Simulation summary

Q: What does DFT-r2SCAN give for LaZr₂Zn in P4mm?
A: The incompressibility is 62 GPa.

Q: What does DFT-r2SCAN give for Ni₆InP in R-3m?
A: The cell volume per atom is 11.6 Å^3/atom.